First-principles data

amorphous In-Ga-Zn oxide (In:Ga:Zn = 10:1:1), In atom (bonded to 6 O; 3.61 Å from the defect) at an O vacancy holding one H (charge -1; as H on metal; the missing O was bonded to 4 In; nearest metals In at 2.2 Å, In at 2.2 Å, In at 2.2 Å, In at 2.3 Å and In at 3.6 Å) / DFT (r2SCAN) (remark: not checked against measurements; a learned potential made the glass; it may ionize in a larger cell; metals trap two of the electrons, and in HSE06 such forms are almost never as stable as charge +1; without the cell's charged background, about 0.2 eV higher per unit of positive charge; with the core hole its sign may differ) / initial-state In 1s binding energy relative to the average for indium in the defect-free film: -0.32 eV / In 1s binding energy shift in the initial-state approximation, relative to the same atom without the defect: -0.05 eV
amorphous InGaZnO4 of low density (4.75 g/cm³), In atom (bonded to 5 O; to 4 O without the defect; 3.80 Å from the defect) at an O vacancy (charge +2; the missing O was bonded to 3 In; nearest metals In at 2.2 Å, In at 2.3 Å, In at 2.6 Å, Ga at 3.3 Å and Zn at 3.7 Å) / DFT (r2SCAN) (remark: not checked against measurements; a learned potential made the glass; includes a lasting rearrangement of the glass; without the cell's charged background, about 0.2 eV higher per unit of positive charge; with the core hole its sign may differ) / initial-state In 1s binding energy relative to the average for indium in the defect-free film: 0.14 eV / In 1s binding energy shift in the initial-state approximation, relative to the same atom without the defect: -0.21 eV
a-InZnO (In:Zn = 1:1), In atom (neighbours O at 2.00, 2.13, 2.25 and 2.32 Å; H at 1.80 and 2.36 Å; nearest metal Zn at 2.96 Å; 1.8 Å from the defect) at an O vacancy holding two H (charge 0; as two H on metals; the missing O was bonded to 4 In; nearest metals In at 2.1 Å, In at 2.2 Å, In at 2.2 Å, In at 2.3 Å and Zn at 3.5 Å) / DFT (r2SCAN) (remark: not checked against measurements; a learned potential made the glass; with the core hole its sign may differ) / initial-state In 1s binding energy relative to the average for indium in the defect-free film: 0.21 eV / In 1s binding energy shift in the initial-state approximation, relative to the same atom without the defect: 0.16 eV
amorphous 3:1:1 indium-gallium-zinc oxide, In atom (bonded to 4 O; to 5 O without the defect; 2.71 Å from the defect) at an O vacancy (charge 0; the missing O was bonded to 3 In and 1 Ga; nearest metals Ga at 1.6 Å, In at 1.8 Å, In at 2.4 Å, In at 2.7 Å and In at 3.4 Å) / DFT (r2SCAN) (remark: not checked against measurements; a learned potential made the glass; with the core hole its sign may differ) / initial-state In 1s binding energy relative to the average for indium in the defect-free film: 0.55 eV / In 1s binding energy shift in the initial-state approximation, relative to the same atom without the defect: 0.04 eV
amorphous In2O3, In atom (bonded to 5 O; 3.73 Å from the defect) at an O vacancy holding two H (charge 0; as two H on metals; the missing O was bonded to 4 In; nearest metals In at 1.8 Å, In at 2.4 Å, In at 2.5 Å, In at 3.1 Å and In at 3.7 Å) / DFT (r2SCAN) (remark: not checked against measurements; a learned potential made the glass; with the core hole its sign may differ) / initial-state In 1s binding energy relative to the average for indium in the defect-free film: 0.01 eV / In 1s binding energy shift in the initial-state approximation, relative to the same atom without the defect: 0.05 eV
amorphous 5:1:6 indium-gallium-zinc oxide, In atom (bonded to 5 O; 3.09 Å from the defect) at interstitial H (charge -1; as a hydroxyl; nearest metals Zn at 2.3 Å, In at 2.6 Å, In at 2.8 Å, Zn at 2.9 Å and In at 2.9 Å) / DFT (r2SCAN) (remark: not checked against measurements; a learned potential made the glass; it may ionize in a larger cell; metals trap two of the electrons, and in HSE06 such forms are almost never as stable as charge +1; without the cell's charged background, about 0.2 eV higher per unit of positive charge; with the core hole its sign may differ) / initial-state In 1s binding energy relative to the average for indium in the defect-free film: 0.03 eV / In 1s binding energy shift in the initial-state approximation, relative to the same atom without the defect: 0.14 eV
amorphous In-Ga-Zn oxide (In:Ga:Zn = 1:1:2), In atom (bonded to 5 O and 1 H; to 5 O without the defect; 1.95 Å from the defect) at an O vacancy holding one H (charge +1; as H on metal; the missing O was bonded to 1 In and 2 Zn; nearest metals Zn at 1.8 Å, In at 2.0 Å, Zn at 2.8 Å, Zn at 2.9 Å and Zn at 3.0 Å) / DFT (r2SCAN) (remark: not checked against measurements; a learned potential made the glass; without the cell's charged background, about 0.2 eV higher per unit of positive charge; with the core hole its sign may differ) / initial-state In 1s binding energy relative to the average for indium in the defect-free film: 0.30 eV / In 1s binding energy shift in the initial-state approximation, relative to the same atom without the defect: 0.53 eV
amorphous In-Ga-Zn oxide (In:Ga:Zn = 2:1:1), In atom (with a share of the trapped electrons; neighbours O at 2.11, 2.13 and 2.31 Å; nearest metal In at 2.95 Å; 3.27 Å from the defect) at interstitial H (charge -1; as a hydroxyl; nearest metals In at 2.4 Å, In at 2.6 Å, Zn at 2.6 Å, In at 2.6 Å and In at 3.3 Å) / DFT (r2SCAN) (remark: not checked against measurements; a learned potential made the glass; it may ionize in a larger cell; metals trap two of the electrons, and in HSE06 such forms are almost never as stable as charge +1; without the cell's charged background, about 0.2 eV higher per unit of positive charge; with the core hole its sign may differ) / initial-state In 1s binding energy relative to the average for indium in the defect-free film: 0.40 eV / In 1s binding energy shift in the initial-state approximation, relative to the same atom without the defect: 0.16 eV
amorphous In-Ga-Zn oxide (In:Ga:Zn = 4:1:1), In atom (bonded to 5 O; to 4 O without the defect; 2.89 Å from the defect) at interstitial H (charge -1; as H on metal; nearest metals In at 1.9 Å, In at 2.1 Å, In at 2.9 Å, In at 3.0 Å and Zn at 3.4 Å) / DFT (r2SCAN) (remark: not checked against measurements; a learned potential made the glass; usually not the lowest form at this charge; without the cell's charged background, about 0.2 eV higher per unit of positive charge; with the core hole its sign may differ) / initial-state In 1s binding energy relative to the average for indium in the defect-free film: 0.12 eV / In 1s binding energy shift in the initial-state approximation, relative to the same atom without the defect: -0.32 eV
amorphous In-Zn oxide (In:Zn = 2:1), In atom (bonded to 6 O; 2.26 Å from the defect) at an O vacancy (charge +2; the missing O was bonded to 3 In and 1 Zn; nearest metals Zn at 1.9 Å, In at 2.3 Å, In at 2.6 Å, In at 2.7 Å and In at 3.2 Å) / DFT (r2SCAN) (remark: not checked against measurements; a learned potential made the glass; without the cell's charged background, about 0.2 eV higher per unit of positive charge; with the core hole its sign may differ) / initial-state In 1s binding energy relative to the average for indium in the defect-free film: 0.05 eV / In 1s binding energy shift in the initial-state approximation, relative to the same atom without the defect: 0.22 eV
amorphous In-Ga-Zn oxide (In:Ga:Zn = 1:4:1), In atom (bonded to 6 O; 3.72 Å from the defect) at interstitial H (charge +1; as a hydroxyl; nearest metals Ga at 2.5 Å, Ga at 2.5 Å, Ga at 2.7 Å, Ga at 2.7 Å and Ga at 2.8 Å) / DFT (r2SCAN) (remark: not checked against measurements; a learned potential made the glass; without the cell's charged background, about 0.2 eV higher per unit of positive charge; with the core hole its sign may differ) / initial-state In 1s binding energy relative to the average for indium in the defect-free film: 0.18 eV / In 1s binding energy shift in the initial-state approximation, relative to the same atom without the defect: 0.06 eV